Simulation summary

Formula & Space group & Case & Functional & Formation energy [eV] \\
\hline
BaAlGeF & P4/nmm & Cu$_{i}^{×}$, 32-atom cell, from the pure elements & DFT (PBEsol) & 1.50 \\